Formula, Symmetry, Theory, Remark, ΔH_mix relative to Pb3Te2Br2 (C2/m) and Pb3Se2Br2 (C2/m) [meV/atom]
Pb6Te3SeBr4, P1, optPBE-vdW, doubtful: it includes the strain energy of another functional's geometry, 3.930